First-principles data

| crystal | space group | case | theory | remark | conduction-band effective mass [m_e] |
|---|---|---|---|---|---|
| alpha-krypton difluoride | - | - | vdW-DF2 | - | 1.02 |
| CuHg2AlTe4 | Pmn2_1 | - | EV93 | - | 0.06 |
| LiBSe2 | I-42d | - | rSCAN | - | 0.41 |
| Na2Ta2Se3S | P3m1 | -1% equibiaxial strain in (0001) | HSE | - | 0.44 |
| CaPtO3 | Cmcm | - | GLLB-SC | - | 1.28 |
| scandium tantalate | Cmmm | - | GGA-PBEsol | doubtful | 0.82 |
| beta-Li3TaO4 | C2/c | +1% uniaxial strain along [001] | GGA-PBEsol | - | 1.53 |
| CuAlC4N4 | P-43m | - | v2-sregTM | - | 2.69 |